We ran HSE06 (relaxed in HSE06) on interstitial H in amorphous InGaZnO4 (cooled at 270 K/ps) (168-atom sample no. 3, Fermi level at the conduction band minimum, against ½H2) (remark: a learned potential made the glass; not checked against measurements) and found that its min. E_f over sites (charge state +1) is -1.37 eV and its formation energy at the most stable site in charge state -1 (hydride only at charge -1) is 0.62 eV.